Computed values

rev-vdW-DF2, Reuss's bound, as under hydrostatic pressure predicts that α-BeH2 (space group Ibam) has a bulk modulus of 24 GPa.

When GdPt2 (Fd-3m) is measured, a = 7.577 Å (C15 Cu2Mg type). vdW-DF3-opt2 gives cubic Laves phase GdPt2 a lattice constant a of 7.674 Å.

Measurements on CdFe2O4 (Fd-3m) find a band gap of 2.3 eV (n-type). vdW-DF-cx gives CdFe2O4 spinel ferrite a theoretical band gap of 0.42 eV.

Measurements on KIO4 (I41/a) find a formation enthalpy of -467.2 kJ/mol (298 K). r²SCAN predicts that KIO4 (space group I4_1/a) has a formation energy of -0.76 eV/atom.